- clean (0001) surface of ruthenium, surface Ru atom (bonded to 9 Ru, and to O of the adsorbate; 0.1 Å above the adsorbate-free surface's top heavy atom; one of 2 alike) beside intact adsorbed 2,2,6,6-tetramethyl-3,5-heptanedione (enol), coverage 0.63 per nm²: r2SCAN+rVV10 lower end of the Ru–Ru bond-length range 2.61 angstrom, d_max(Ru–Ru) 2.75 angstrom, Ru–O bond length to the adsorbate 2.31 angstrom